First-principles data

| Compound | Symmetry | Theory | Result |
|---|---|---|---|
| F6HfK2 | No. 164 | DFT-HSE06 | calculated E_gap 9.33 eV |
| B3Ce | No. 127 | DFT-PBE | cell volume per atom 12.2 Å³ per atom |
| Mn16O31 | Fmm2 | r2SCAN+U | bulk modulus B 228 GPa |
| Co2Ga4K | No. 139 | DFT-r2SCAN | calculated E_gap 0.00 eV |
| MgN2Ti | No. 166 | the RPA on formation and cohesion (on PBE's orbitals) | ΔEf^RPA -1.41 eV/atom; RPA cohesive energy 5.27 eV/atom |
| BrCl2Fe | No. 58 | r2SCAN+rVV10 | density ρ 3.80 g/cc; signed distance to the hull of all other phases (positive above) 40 meV/atom; cohesion energy 3.21 eV/atom |
| BaRh3B2 | P6/mmm | DFT-r2SCAN | density ρ 9.19 g/cc; signed distance to the hull of all other phases (positive above) 20 meV/atom; cohesion energy 5.61 eV/atom; electronic density of states at the Fermi level N(EF) 0.29 per eV per atom |
| Ca2LiOs3 | No. 194 | DFT-r2SCAN | net spin moment 0.00 μB per atom |